Calculated properties

With r2SCAN with HSE06 band edges, we obtain for a missing magnesium atom in magnesium metastannate (MgSnO3) (R3c) a double acceptor level (2-/-) above E_v of 2.11 eV and a double acceptor level (2-/-) below E_c of 2.03 eV.
Calculations on Al on Ti's site next to Mg on Ti's site in rutile TiO2 (P42/mnm) with r2SCAN (remark: sensitive to the host's soft mode) yield a transition level (3-/0) above E_v of -0.21 eV.
Calculations on a tin-on-zinc antisite in BaZnSnS4 (Fdd2) (Wyckoff position 16b at (0.11, 0.12, 0.75)) with DD-RSH-CAM (remark: further charges may be stable) yield a double donor level (+/2+) above E_v of 2.10 eV, a double donor level (+/2+) below E_c of 2.07 eV, a donor level (0/+) above E_v of 2.10 eV and a donor level (0/+) below E_c of 2.07 eV.
Calculations on lead at the bismuth position in Bi3ScO6 (R-3) with HSE06 yield a transition level (-/+) above E_v of 1.00 eV and a transition level (-/+) below E_c of 2.46 eV.
Calculations on a missing silver atom in AgHg2GaS4 (I-42m) with r2SCAN with HSE06 band edges (remark: further charges may be stable) yield a transition level (-/+) above E_v of 0.24 eV and a transition level (-/+) below E_c of 0.95 eV.
Calculations on magnesium at the gallium position in Ag2Ga2TeSe3 (C2) with r2SCAN+rVV10 with HSE06 band edges yield an acceptor level (-/0) above E_v of 0.04 eV and an acceptor level (-/0) below E_c of 1.33 eV.
With DD-RSH-CAM, we obtain for zirconium at the lanthanum position in La2Pd2O5 (P42/m) (remark: further charges may be stable) a donor level (0/+) above E_v of 2.66 eV and a donor level (0/+) below E_c of 1.10 eV.
Calculations on the nitrogen-yttrium pair (N_O–Y_Hf) in monoclinic hafnium(IV) oxide with HSE06 (remark: the host may rearrange around N_O–Y_Hf(+2)) yield a triple donor level (2+/3+) above E_v of 1.52 eV and a triple donor level (2+/3+) below E_c of 4.16 eV.
With r2SCAN with HSE06 band edges, we obtain for carbon at the oxygen position in Zr3O3N2 (Cmcm) (4c site (0, 0.75, 0.25)) (remark: further charges may be stable) a transition level (2+/4+) above E_v of 1.80 eV, a transition level (2+/4+) below E_c of 2.28 eV, a transition level (2-/2+) above E_v of 1.88 eV and a transition level (2-/2+) below E_c of 2.19 eV.
Calculations on interstitial H in antiperovskite Ca3BiN (Pm-3m) with HSE06 yield a donor level (0/+) above E_v of 1.05 eV and a donor level (0/+) below E_c of 0.00 eV.
With r2SCAN+rVV10 with HSE06 band edges, we obtain for nickel at the copper position in Cu2InAlTe4 (I-42m) (remark: further charges may be stable) a donor level (0/+) above E_v of 0.41 eV, a donor level (0/+) below E_c of 0.78 eV, an acceptor level (-/0) above E_v of 1.10 eV and an acceptor level (-/0) below E_c of 0.09 eV.
Calculations on Li on Cd's site in Cd2TeSe (P-4m2) with HSE06 yield an acceptor level (-/0) above E_v of 0.06 eV and an acceptor level (-/0) below E_c of 1.29 eV.